DFT results

Crystal & Space group & System & Method & Remark & Result & experimental value \\
\hline
Sn$_{6}$GeSi$_{3}$ & R3m, No. 160 & - & r²SCAN & - & C$_{44}$ 30.08 GPa; Poisson's ratio (Hill) 0.254; calculated Vickers hardness (empirical relation) 4.837 GPa; polycrystalline longitudinal sound velocity 4.425 km s⁻¹; polycrystalline transverse sound velocity 2.542 km s⁻¹; Debye temperature Θ$_{D}$ from the average sound velocity 273.2 K & - \\
Ta$_{4}$GaAlC$_{2}$ & P-6m2, No. 187 & - & PET-OMat-S (machine-learned potential) & - & C$_{44}$ 130.0 GPa; Poisson's ratio (Hill) 0.264; polycrystalline longitudinal sound velocity 5.193 km s⁻¹; polycrystalline transverse sound velocity 2.942 km s⁻¹; Debye temperature Θ$_{D}$ from the average sound velocity 399.4 K & - \\
Ta$_{3}$Ni & P4/mmm, No. 123 & - & EAM (force field) & - & C$_{44}$ 76.66 GPa; Poisson's ratio (Hill) 0.353; polycrystalline longitudinal sound velocity 3.791 km s⁻¹; polycrystalline transverse sound velocity 1.807 km s⁻¹; Debye temperature Θ$_{D}$ from the average sound velocity 239.9 K & - \\
MgIrSb & F-43m, No. 216 & - & LDA & - & C$_{44}$ 42.01 GPa; Poisson's ratio (Hill) 0.357; polycrystalline longitudinal sound velocity 4.359 km s⁻¹; polycrystalline transverse sound velocity 2.054 km s⁻¹; Debye temperature Θ$_{D}$ from the average sound velocity 255.4 K & - \\
GaAl4As4P & I-4m2 & - & PET-OMat-S (machine-learned potential) & - & C$_{44}$ 52.77 GPa; Poisson's ratio (Hill) 0.249; calculated Vickers hardness (empirical relation) 6.232 GPa; polycrystalline longitudinal sound velocity 5.800 km s⁻¹; polycrystalline transverse sound velocity 3.355 km s⁻¹; Debye temperature Θ$_{D}$ from the average sound velocity 389.8 K & - \\
Sn$_{2}$BiSbS$_{5}$ & R3m, No. 160 & - & rVV10 & - & C$_{44}$ 14.21 GPa; Poisson's ratio (Hill) 0.322 & - \\
Y2Co3Ge & R-3m & - & PET-OMat-S (machine-learned potential) & - & C$_{44}$ 29.13 GPa; highest Γ-point phonon frequency of the simulation cell 272.4 cm-1; Poisson's ratio (Hill) 0.335; polycrystalline longitudinal sound velocity 4.872 km s⁻¹; polycrystalline transverse sound velocity 2.429 km s⁻¹; Debye temperature Θ$_{D}$ from the average sound velocity 323.2 K & - \\
NbMoCuAl$_{3}$ & R3m, No. 160 & - & PET-OMAD-S (machine-learned potential) & - & C$_{44}$ 90.99 GPa; Poisson's ratio (Hill) 0.240; polycrystalline longitudinal sound velocity 6.695 km s⁻¹; polycrystalline transverse sound velocity 3.913 km s⁻¹; Debye temperature Θ$_{D}$ from the average sound velocity 531.8 K & - \\
HgZn3Se2Te2 & P3m1 & - & SevenNet-0+D3(BJ) (machine-learned potential) & - & C$_{44}$ 10.70 GPa; Poisson's ratio (Hill) 0.390; polycrystalline longitudinal sound velocity 3.294 km s⁻¹; polycrystalline transverse sound velocity 1.401 km s⁻¹; Debye temperature Θ$_{D}$ from the average sound velocity 157.4 K & - \\
Zr$_{2}$VMo & R-3m, No. 166 & - & MACE-MPA-0 (machine-learned potential) & - & C$_{44}$ 34.75 GPa; Poisson's ratio (Hill) 0.416; polycrystalline longitudinal sound velocity 4.609 km s⁻¹; polycrystalline transverse sound velocity 1.750 km s⁻¹; Debye temperature Θ$_{D}$ from the average sound velocity 222.8 K & - \\
C$_{3}$Si$_{5}$Ge$_{8}$ & R3m, No. 160 & - & PET-OMAD-S (machine-learned potential) & - & C$_{44}$ 51.19 GPa; Poisson's ratio (Hill) 0.254; calculated Vickers hardness (empirical relation) 8.396 GPa; polycrystalline longitudinal sound velocity 6.145 km s⁻¹; polycrystalline transverse sound velocity 3.527 km s⁻¹; Debye temperature Θ$_{D}$ from the average sound velocity 448.5 K & - \\
SrMgInZn & R3m, No. 160 & - & MACE-MPA-0 (machine-learned potential) & - & C$_{44}$ 17.04 GPa; Poisson's ratio (Hill) 0.239; polycrystalline longitudinal sound velocity 3.365 km s⁻¹; polycrystalline transverse sound velocity 1.971 km s⁻¹; Debye temperature Θ$_{D}$ from the average sound velocity 212.8 K & - \\
Ba$_{2}$CoSbO$_{6}$ & Fm-3m, No. 225 & - & GGA-PBEsol & not the ground state & C$_{44}$ 95.75 GPa; highest spin moment of any atom 2.833 μ_B; Poisson's ratio (Hill) 0.341 & - \\
Y$_{2}$LuInO & P4/mmm, No. 123 & - & SevenNet-l3i5 (machine-learned potential) & - & C$_{44}$ 44.58 GPa; Poisson's ratio (Hill) 0.335; polycrystalline longitudinal sound velocity 4.542 km s⁻¹; polycrystalline transverse sound velocity 2.261 km s⁻¹; Debye temperature Θ$_{D}$ from the average sound velocity 271.4 K & - \\
BaAl$_{2}$SnO$_{6}$ & R-3, No. 148 & - & MACE-MPA-0 (machine-learned potential) & - & C$_{44}$ 21.23 GPa; highest Γ-point phonon frequency of the simulation cell 590.9 cm-1; Poisson's ratio (Hill) 0.321; polycrystalline longitudinal sound velocity 6.158 km s⁻¹; polycrystalline transverse sound velocity 3.160 km s⁻¹; Debye temperature Θ$_{D}$ from the average sound velocity 429.3 K & - \\
PtAlPb & F-43m, No. 216 & - & GGA-PBEsol & - & C$_{44}$ 20.21 GPa; Poisson's ratio (Hill) 0.396; polycrystalline longitudinal sound velocity 3.485 km s⁻¹; polycrystalline transverse sound velocity 1.444 km s⁻¹; Debye temperature Θ$_{D}$ from the average sound velocity 176.4 K & - \\
iron monosilicide & Pm-3m, No. 221 & at 6 GPa & r²SCAN & - & C$_{44}$ 128.5 GPa; Poisson's ratio (Hill) 0.289; polycrystalline longitudinal sound velocity 8.392 km s⁻¹; polycrystalline transverse sound velocity 4.572 km s⁻¹; Debye temperature Θ$_{D}$ from the average sound velocity 706.1 K & FeSi (P213) at ambient pressure: Debye temperature = 520 K \\
RuIrGe2 & P4/mmm & - & MACE-MPA-0 (machine-learned potential) & - & C$_{44}$ 40.65 GPa; Poisson's ratio (Hill) 0.414; polycrystalline longitudinal sound velocity 4.830 km s⁻¹; polycrystalline transverse sound velocity 1.851 km s⁻¹; Debye temperature Θ$_{D}$ from the average sound velocity 258.0 K & - \\
SrZn$_{2}$Y & Fm-3m, No. 225 & - & GGA-PBEsol & - & C$_{44}$ 32.69 GPa; Drude ħω_p (rms average over x, y and z) 4.280 eV; orientation-averaged ρλ product 14.48 10⁻¹⁶ Ω m²; Poisson's ratio (Hill) 0.252; polycrystalline longitudinal sound velocity 3.956 km s⁻¹; polycrystalline transverse sound velocity 2.278 km s⁻¹ & - \\
MgCu2Te2 & R-3m & - & GGA-PBEsol & - & C$_{44}$ 2.91 GPa & - \\
Sc$_{2}$ZnSnO$_{6}$ & R3, No. 146 & - & MACE-MPA-0 (machine-learned potential) & - & C$_{44}$ 53.05 GPa; Poisson's ratio (Hill) 0.317; polycrystalline longitudinal sound velocity 6.606 km s⁻¹; polycrystalline transverse sound velocity 3.421 km s⁻¹; Debye temperature Θ$_{D}$ from the average sound velocity 497.7 K & - \\
InAgZn & P-6m2 & - & HSE & - & C$_{44}$ -8.85 GPa & - \\
Ba$_{2}$Cu$_{2}$CoO$_{2}$Se$_{2}$ & I4/mmm, No. 139 & - & r²SCAN & doubtful & C$_{44}$ 19.54 GPa; Poisson's ratio (Hill) 0.363; polycrystalline longitudinal sound velocity 3.915 km s⁻¹; polycrystalline transverse sound velocity 1.817 km s⁻¹; Debye temperature Θ$_{D}$ from the average sound velocity 230.7 K & - \\
ZrSi3C4 & P-4m2 & - & PET-MAD-S 1.6 (machine-learned potential) & doubtful: the cell is unstable against strain in DFT & C$_{44}$ 71.26 GPa; Poisson's ratio (Hill) 0.289; polycrystalline longitudinal sound velocity 8.947 km s⁻¹; polycrystalline transverse sound velocity 4.871 km s⁻¹; Debye temperature Θ$_{D}$ from the average sound velocity 712.4 K & - \\
chalcopyrite AgAlSe2 & I-42d & - & PET-OMAD-S (machine-learned potential) & - & C$_{44}$ 11.45 GPa; Poisson's ratio (Hill) 0.397; polycrystalline longitudinal sound velocity 3.897 km s⁻¹; polycrystalline transverse sound velocity 1.611 km s⁻¹; Debye temperature Θ$_{D}$ from the average sound velocity 188.0 K & - \\
In$_{2}$Ga$_{3}$AsP$_{4}$ & R3m, No. 160 & - & PET-OMat-S+D3(BJ) (machine-learned potential) & - & C$_{44}$ 32.10 GPa; Poisson's ratio (Hill) 0.278; calculated Vickers hardness (empirical relation) 5.474 GPa; polycrystalline longitudinal sound velocity 5.042 km s⁻¹; polycrystalline transverse sound velocity 2.797 km s⁻¹; Debye temperature Θ$_{D}$ from the average sound velocity 326.9 K & - \\
V$_{3}$Ta$_{5}$ & P4/mmm, No. 123 & - & PET-OMat-S (machine-learned potential) & - & C$_{44}$ 20.83 GPa; Poisson's ratio (Hill) 0.427; polycrystalline longitudinal sound velocity 3.993 km s⁻¹; polycrystalline transverse sound velocity 1.428 km s⁻¹; Debye temperature Θ$_{D}$ from the average sound velocity 189.7 K & - \\
HfMoN & P4/nmm & - & PET-MAD-S 1.6 (machine-learned potential) & - & C$_{44}$ 144.6 GPa; Poisson's ratio (Hill) 0.230; polycrystalline longitudinal sound velocity 6.034 km s⁻¹; polycrystalline transverse sound velocity 3.571 km s⁻¹; Debye temperature Θ$_{D}$ from the average sound velocity 499.0 K & - \\
YAsO$_{3}$ & R3m, No. 160 & - & MACE-MPA-0 (machine-learned potential) & - & C$_{44}$ 18.09 GPa; Poisson's ratio (Hill) 0.361; polycrystalline longitudinal sound velocity 5.049 km s⁻¹; polycrystalline transverse sound velocity 2.352 km s⁻¹; Debye temperature Θ$_{D}$ from the average sound velocity 301.1 K & - \\
GeSi$_{3}$ & P-3m1, No. 164 & - & PET-OMAD-S (machine-learned potential) & - & C$_{44}$ 40.21 GPa; Poisson's ratio (Hill) 0.257; calculated Vickers hardness (empirical relation) 7.243 GPa; polycrystalline longitudinal sound velocity 6.809 km s⁻¹; polycrystalline transverse sound velocity 3.894 km s⁻¹; Debye temperature Θ$_{D}$ from the average sound velocity 470.0 K & - \\
Mg$_{3}$Zn$_{4}$O$_{7}$ & R3m, No. 160 & - & rigid-ion Morse (force field) & - & C$_{44}$ 29.71 GPa; Poisson's ratio (Hill) 0.385; polycrystalline longitudinal sound velocity 6.404 km s⁻¹; polycrystalline transverse sound velocity 2.770 km s⁻¹; Debye temperature Θ$_{D}$ from the average sound velocity 408.7 K & - \\
Ta$_{5}$V$_{2}$ & R-3m, No. 166 & - & PET-OMAD-S (machine-learned potential) & - & C$_{44}$ 28.80 GPa; Poisson's ratio (Hill) 0.426; polycrystalline longitudinal sound velocity 3.779 km s⁻¹; polycrystalline transverse sound velocity 1.355 km s⁻¹; Debye temperature Θ$_{D}$ from the average sound velocity 180.4 K & - \\